F/a-HfO<sub>2</sub> at 6.7 F atoms nm⁻², surface Hf atom (bonded to 5 O and F; 3.2 Å below the surface's top heavy atom; one of 2 alike) by HSE06 ΔSCF on r2SCAN+rVV10 geometries (remark: its lab check passed, but had no case like this; one small patch, and a learned potential made the glass; the surface is metastable, as it has a lower form; less sure for a transition metal in a compound) => Hf 4f7/2 relative binding energy (substrate line set to zero) 0.67 eV
(101) face of alpha-cristobalite SiO<sub>2</sub> carrying 4.9 hydroxyls per square nanometre as single silanols, Hf atom (in C11H13Hf; bonded to 11 C, and to O of the surface) of the adsorbed product of the step O-H* + HfCp2Me2 → O-Hf(C5H5)2Me* + CH4, coverage = 0.61/nm2 by HSE06 ΔSCF on r2SCAN+rVV10 geometries (remark: not checked against measurements; the product may have lower forms; less sure for a transition metal in a compound) => core-level Hf 4f7/2 binding-energy shift (relative to Hf bonded to 12 C in gaseous HfCp2Me2) 0.57 eV